Calculated properties

* orthorhombic Ga2AlAs3 (Imm2, no. 44), (001) in-plane biaxial strain of +3%: GLLB-SC electron effective mass 0.06 m_e